Computed values

Formula & Case & Method & Remark & Initial-state Zn 1s binding energy relative to the average for zinc in the defect-free film [eV] & Initial-state zinc 1s core-electron binding energy minus that of the same atom without the defect [eV] \\
\hline
amorphous Ga-Zn-O with Ga:Zn = 1:5 & Zn atom (bonded to 4 O; to 5 O without the defect; 1.86 Å from the defect) at an O vacancy (charge 0; the missing O was bonded to 4 Zn; nearest metals Zn at 1.6 Å, Zn at 1.7 Å, Zn at 1.9 Å, Zn at 2.4 Å and Zn at 3.1 Å) & DFT-r2SCAN & not checked against measurements; a learned potential made the glass; with the core hole its sign may differ & 0.16 & 0.34 \\